Simulation summary

formula & symmetry & case & method & remark & result \\
\hline
silver nickel vanadium sulfide AgNi2VS4 & P-42m, no. 111 & ε_biax = +2% in the (001) plane & PBEsol+DMFT & - & largest paramagnetic-state d-shell local moment at long times 0.433 μ_B; maximum equal-time d-shell moment 1.766 μ_B; quasiparticle mass enhancement factor m*/mb 1.907 \\
chromium nickel antimonide CrNi6Sb & P4/mmm, no. 123 & uniaxially strained by -1.6% along [110] & PBEsol+DMFT & - & largest paramagnetic-state d-shell local moment at long times 2.448 μ_B; maximum equal-time d-shell moment 3.013 μ_B \\
Sr3ZrTiRuO9 & Amm2, no. 38 & - & PBEsol+DMFT & - & largest paramagnetic-state d-shell local moment at long times 1.490 μ_B; maximum equal-time d-shell moment 1.956 μ_B; quasiparticle mass enhancement factor m*/mb 3.735 \\
ruthenium germanide Ru3Ge & Fm-3m, no. 225 & using the Fe3Ge cell parameters & PBEsol+DMFT & - & largest paramagnetic-state d-shell local moment at long times 0.353 μ_B; maximum equal-time d-shell moment 1.522 μ_B; quasiparticle mass enhancement factor m*/mb 1.311 \\
RbMnSb & P4/nmm & on the lattice of RbMnAs & PBEsol+DMFT & doubtful: this method may have relaxed the cell to another structure than the given one & largest paramagnetic-state d-shell local moment at long times 4.432 μ_B; maximum equal-time d-shell moment 4.504 μ_B \\
GeMn2F6 & P-31m, no. 162 & - & PBEsol+DMFT & - & largest paramagnetic-state d-shell local moment at long times 4.916 μ_B; maximum equal-time d-shell moment 4.924 μ_B \\
intermetallic Pd3Ag & Cmmm, no. 65 & - & PBEsol+DMFT & - & largest paramagnetic-state d-shell local moment at long times 0.094 μ_B; maximum equal-time d-shell moment 0.687 μ_B; quasiparticle mass enhancement factor m*/mb 1.185 \\
NiAs-type NbS & P6_3/mmc, no. 194 & - & PBEsol+DMFT & - & largest paramagnetic-state d-shell local moment at long times 0.129 μ_B; maximum equal-time d-shell moment 1.693 μ_B; quasiparticle mass enhancement factor m*/mb 1.125 \\
intermetallic Ni2Fe & P2/m, no. 10 & sheared by +3.6% between the [010] and [001] axes & PBEsol+DMFT & - & largest paramagnetic-state d-shell local moment at long times 2.213 μ_B; maximum equal-time d-shell moment 2.567 μ_B \\
Ba2NiPtO6 & P3m1 & - & PBEsol+DMFT & - & largest paramagnetic-state d-shell local moment at long times 0.000 μ_B; maximum equal-time d-shell moment 1.190 μ_B \\
platinum vanadium germanide PtV2Ge4 & R-3m, no. 166 & - & PBEsol+DMFT & - & largest paramagnetic-state d-shell local moment at long times 1.332 μ_B; maximum equal-time d-shell moment 2.312 μ_B; quasiparticle mass enhancement factor m*/mb 2.619 \\
zirconium nickel silicide ZrNi2Si2 & I4/mmm, no. 139 & sheared by +4.5% between the [100] and [001] axes & PBEsol+DMFT & - & largest paramagnetic-state d-shell local moment at long times 0.056 μ_B; maximum equal-time d-shell moment 0.966 μ_B; quasiparticle mass enhancement factor m*/mb 1.142 \\
hafnium molybdenum chromium nitride HfMo2CrN4 & P3m1, no. 156 & - & PBEsol+DMFT & - & largest paramagnetic-state d-shell local moment at long times 2.005 μ_B; maximum equal-time d-shell moment 2.527 μ_B \\
intermetallic FeCo2Al3 & I4/mmm, no. 139 & - & PBEsol+DMFT & - & largest paramagnetic-state d-shell local moment at long times 0.292 μ_B; maximum equal-time d-shell moment 1.616 μ_B; quasiparticle mass enhancement factor m*/mb 1.405 \\
TiGeSe & P4/nmm, no. 129 & uniaxially strained by -0.5% along [100] & PBEsol+DMFT & - & largest paramagnetic-state d-shell local moment at long times 0.063 μ_B; maximum equal-time d-shell moment 1.573 μ_B; quasiparticle mass enhancement factor m*/mb 1.153 \\
intermetallic TaMoFe4 & P-3m1, no. 164 & ε_biax = +1.2% in the (0001) plane & PBEsol+DMFT & - & largest paramagnetic-state d-shell local moment at long times 0.528 μ_B; maximum equal-time d-shell moment 1.882 μ_B; quasiparticle mass enhancement factor m*/mb 1.590 \\
MnCo3Ga2 & P-3m1 & +1.2% uniaxial strain along [1-100] & PBEsol+DMFT & - & largest paramagnetic-state d-shell local moment at long times 3.372 μ_B; maximum equal-time d-shell moment 3.567 μ_B \\
manganese silicide MnSi & Pm-3m, no. 221 & - & PBEsol+DMFT & - & largest paramagnetic-state d-shell local moment at long times 0.392 μ_B; maximum equal-time d-shell moment 1.852 μ_B; quasiparticle mass enhancement factor m*/mb 1.432 \\
palladium cobalt nickel germanide PdCo3Ni4Ge4 & P3m1, no. 156 & - & PBEsol+DMFT & - & largest paramagnetic-state d-shell local moment at long times 0.316 μ_B; maximum equal-time d-shell moment 1.440 μ_B; quasiparticle mass enhancement factor m*/mb 1.495 \\
chromium nickel selenide Cr5NiSe8 & P2/m, no. 10 & using the Cr5NiS8 cell parameters & PBEsol+DMFT & - & largest paramagnetic-state d-shell local moment at long times 3.079 μ_B; maximum equal-time d-shell moment 3.351 μ_B \\
intermetallic MnGa4 & Im-3m, no. 229 & ε_biax = +1% in the (110) plane & PBEsol+DMFT & not the ground state & largest paramagnetic-state d-shell local moment at long times 0.639 μ_B; maximum equal-time d-shell moment 1.985 μ_B; quasiparticle mass enhancement factor m*/mb 1.643 \\
intermetallic PtCo3Ni & R3m, no. 160 & - & PBEsol+DMFT & - & largest paramagnetic-state d-shell local moment at long times 1.031 μ_B; maximum equal-time d-shell moment 1.710 μ_B; quasiparticle mass enhancement factor m*/mb 2.455 \\
C4H24Cl2N8NiO8Te4 & P-1, no. 2 & - & PBEsol+DMFT & - & largest paramagnetic-state d-shell local moment at long times 1.386 μ_B; maximum equal-time d-shell moment 1.591 μ_B \\
intermetallic MnCo8 & I4/mmm, no. 139 & - & PBEsol+DMFT & - & largest paramagnetic-state d-shell local moment at long times 3.112 μ_B; maximum equal-time d-shell moment 3.412 μ_B \\
vanadium cobalt germanide VCoGe & Pnma, no. 62 & ε_biax = -1% in the (100) plane & PBEsol+DMFT & - & largest paramagnetic-state d-shell local moment at long times 0.355 μ_B; maximum equal-time d-shell moment 1.945 μ_B; quasiparticle mass enhancement factor m*/mb 1.433 \\
intermetallic Fe5CoNi2 & I4/mmm, no. 139 & ε_biax = -1% in the (001) plane & PBEsol+DMFT & - & largest paramagnetic-state d-shell local moment at long times 1.655 μ_B; maximum equal-time d-shell moment 2.324 μ_B; quasiparticle mass enhancement factor m*/mb 3.404 \\
intermetallic Ni7Sn & P-6m2, no. 187 & using the Ni7Ge cell parameters & PBEsol+DMFT & - & largest paramagnetic-state d-shell local moment at long times 0.276 μ_B; maximum equal-time d-shell moment 1.036 μ_B; quasiparticle mass enhancement factor m*/mb 1.885 \\
chromium selenide CrSe & P6_3/mmc, no. 194 & - & PBEsol+DMFT & - & largest paramagnetic-state d-shell local moment at long times 3.779 μ_B; maximum equal-time d-shell moment 3.947 μ_B \\
V2Sn3S3Se7 & P3m1, no. 156 & using the V2Pt3S3Se7 cell parameters & PBEsol+DMFT & - & largest paramagnetic-state d-shell local moment at long times 1.485 μ_B; maximum equal-time d-shell moment 2.161 μ_B; quasiparticle mass enhancement factor m*/mb 2.306 \\
CrV2CN2 & Fmmm & - & PBEsol+DMFT & - & largest paramagnetic-state d-shell local moment at long times 0.804 μ_B; maximum equal-time d-shell moment 2.032 μ_B; quasiparticle mass enhancement factor m*/mb 1.641 \\
intermetallic Mn2Pt3Zn & P-3m1, no. 164 & - & PBEsol+DMFT & not the ground state & largest paramagnetic-state d-shell local moment at long times 3.956 μ_B; maximum equal-time d-shell moment 4.053 μ_B \\
calcium niobium nitride Ca2NbN3 & C2/c, no. 15 & - & PBEsol+DMFT & - & largest paramagnetic-state d-shell local moment at long times 0.000 μ_B; maximum equal-time d-shell moment 1.577 μ_B \\